Calculated properties

Calculations on Sr₂CaLaS₄ in P2/m with r²SCAN+rVV10 yield a B0 of 64 GPa.